Computed values

- Nb3S4 (P6_3/m, No. 176), Al atom occupying a Nb lattice site (AlNb), 1 in 12: OFR2 density of states within about 0.4 eV of the Fermi energy 0.335 states/eV per atom